DFT results

r2SCAN molecular dynamics gives the recoil ejection of Rh from the surface of bare Rh(111) slab (kick along the outward normal to the Rh atom, which has 9 Rh-Rh bonds to the surface and is outermost, 0.75 nm² cell at 0 K, one trajectory after a recoil of 7.48 eV) a kinetic energy of the Rh along the normal (at 15 fs) of 6.81 eV, a kinetic energy of the Rh along the normal (at 30.61 fs) of 5.78 eV, a kinetic energy of the Rh along the normal (at 44.8 fs) of 4.75 eV, a kinetic energy of the Rh along the normal (at 64.11 fs) of 3.43 eV, a kinetic energy of the Rh along the normal (at 83.07 fs) of 2.45 eV and a kinetic energy of the Rh along the normal (at 110.9 fs) of 1.51 eV.